Calculated properties

* a shorted capacitor of polar (Pca21) Hf0.5Zr0.5O2 (111) between Pt(111) electrodes, 6 cation planes thick, ordered alloy, fcc Pt strained to fit the film, abrupt single-domain model, polarization counted from cubic fluorite, with 1 O added for each outermost cation at its top interface, polarized away from the top interface: r²SCAN+rVV10 (remark: not checked against measurements) mean out-of-plane polar cation-anion offset in the bulk 0.17 Å
* a shorted capacitor of polar (Pca21) Hf0.5Zr0.5O2 (001) between Si-ended CoSi2(001) electrodes, 8 cation planes thick, ordered alloy, fluorite-type CoSi2 strained to fit the film, abrupt single-domain model, polarization counted from cubic fluorite, with 1 O added for each outermost cation at its top interface, polarized toward the top interface: r²SCAN+rVV10 (remark: not checked against measurements) mean out-of-plane polar cation-anion offset in the bulk 0.29 Å
* a shorted capacitor of polar (Pca21) Hf0.5Zr0.5O2 (001) between N-ended TiN(111) electrodes, 8 cation planes thick, ordered alloy, rock-salt TiN strained to fit the film, abrupt single-domain model, polarization counted from cubic fluorite, with 1/2 H added for each outermost cation at its top interface, polarized away from the top interface: r²SCAN+rVV10 (remark: not checked against measurements) mean out-of-plane polar cation-anion offset in the bulk 0.29 Å
* short-circuited TiN(111)/Al0.67Sc0.33N(0001)/TiN(111) capacitor with a wurtzite film and Ti-terminated electrodes, 8 cation planes thick, ordered alloy with zigzag chains of the rarer cation, rock-salt TiN strained to fit the film, single domain, with In in place of all the outermost cations at its top interface, polarized toward the top interface: r²SCAN+rVV10 (remark: not checked against measurements) mean out-of-plane polar cation-anion offset in the bulk 0.50 Å
* parallel-plate capacitor of wurtzite-type AlN(0001) with both Ag(001) plates grounded, 8-cation-layer film, fcc Ag electrodes strained to the film's lattice, monodomain, sharp interfaces: r²SCAN+rVV10 (remark: not checked against measurements) mean out-of-plane polar cation-anion offset in the bulk 0.59 Å